Calculated properties

trigonal LiGaHfBr6 (lithium gallium hafnium bromide) (P-31c)
functional: r²SCAN+rVV10
formation energy: -1.37 eV per atom

orthorhombic BPS4 (I222)
functional: r²SCAN+rVV10
electron mass (along c): 0.79 m_e
electron mass (along b): 0.81 m_e
electron mass (along a): 2.8 m_e

cubic Rb2AgPBr6 (Fm-3m)
functional: r²SCAN+rVV10
volume: 30.1 Å³ per atom

tetragonal BaRuGaP (barium ruthenium gallium phosphide) (P4/nmm), 99Ru Mössbauer spectrum
functional: r2SCAN
isomer shift against Ru metal (Ru): -0.36 mm/s
quadrupole coupling (Ru): 0.47 mm/s
field gradient Vzz (Ru): 6.01 ×10²¹ V/m²
field gradient's asymmetry (Ru): 0.00

orthorhombic intermetallic BaZn2 (Imma)
functional: r2SCAN
states at the Fermi level: 0.54 per eV per atom

Tm2MgGe2 (P4/mbm)
functional: r2SCAN
quadrupole coupling size (Ge): 46.7 MHz
highest NQR line (Ge): 7.41 MHz

trigonal CrCmTeO6 (P-31c)
functional: r²SCAN+U
nearest neighbours (Te–O): 1.93 Å
nearest neighbours (Cr–O): 1.99 Å
nearest neighbours (Cm–O): 2.38 Å

monoclinic Cs2HfMo3O12 (cesium hafnium molybdenum oxide) (C2/c)
functional: r2SCAN
bulk over shear modulus: 1.91
longitudinal sound speed: 3.10 km/s
transverse sound speed: 1.72 km/s
mean sound speed: 1.92 km/s
Debye temperature: 212 K
minimum lattice thermal conductivity: 0.50 W/(m K)